First-principles data

crystal & space group & theory & theoretical band gap E$_g$ [eV] \\
\hline
Ni6Ir7 & R-3m & r2SCAN meta-GGA & 0.00 \\
Al$_4$CON$_2$ & Pmn2$_1$ & GW (G₀W₀@r2SCAN) & 5.24 \\